DFT results

Within mBEEF, the (11-20) surface of BaPdSbO6 (P312) (5.3 Å film) is found to have a work function Φ of 7.1 eV. Within LDA, a neutral Se antisite on the Sb site in a sheet of Bi4Sb2SeTe8 (30-atom cell) (remark: doubtful) is found to have a work function Φ of 5.2 eV. Within HISS, a (001) slab of Sc6MnGa5 (Immm, no. 71) (6.9 Å film) is found to have a work function Φ of 4.1 eV. A (110) slab of RhPt4Al5 (P4/m, no. 83) (14.3 Å film) was studied in HSE06, where its work function Φ equals 4.5 eV. A (110) slab of NbPtSi (Pnma, no. 62) (9.8 Å film) was studied in r2SCAN, where its work function Φ equals 4.4 eV. A (100) slab of VPt2Pd6 (Fmmm, no. 69) (3.8 Å film) was studied in HSE06, where its work function Φ equals 5.0 eV. A (0001)-oriented slab of cobalt(III) selenide (about 10 Å thick, with Mn for the outermost Co) was studied in r2SCAN (remark: doubtful: the cells may differ in a second way, such as a distortion that only some of them made, so their differences needn't come from the stated change), where its work function Φ equals 5.4 eV. The (110) surface of RuSn (Pm-3m) (18.1 Å film) was studied in r²SCAN+SOC (remark: doubtful), where its work function Φ equals 4.6 eV. Within HSE06, Bi at the Te position (next to 1 Ti and 2 Zr) in a sheet of Zr3TiTe8 (1 in 24) is found to have a work function Φ of 5.1 eV. A freestanding sheet of MnFeS2 (P-4m2, no. 115) (2 layers) was studied in HSE06+D3(BJ) (remark: doubtful), where its work function Φ equals 5.8 eV. A (110) slab of Hf2Pt2InSb (I-42d, no. 122) (8.9 Å film) was studied in HSE06, where its work function Φ equals 4.1 eV. A (0001) slab of WNi3 (P63/mmc, no. 194) (4.2 Å film) was studied in LDA, where its work function Φ equals 5.2 eV. Within GAM, a (101)-oriented slab of Sc5Cu4Al (about 13 Å thick ({510} on the underlying cubic axes), with Au for the outermost Cu) (remark: doubtful) is found to have a work function Φ of 3.6 eV. Within r2SCAN, a (0001) film of Rh2Co (about 13 Å thick ({111} on the underlying cubic axes), with Ag for the outermost Rh) is found to have a work function Φ of 4.8 eV. Within PBEsol, a (11-20) slab of ZnWN2 (P63/mmc, no. 194) (4.3 Å film) is found to have a work function Φ of 4.1 eV. A (100) slab of Co2NiAg (I4/mmm, no. 139) (7.1 Å film) was studied in PBEsol, where its work function Φ equals 4.7 eV.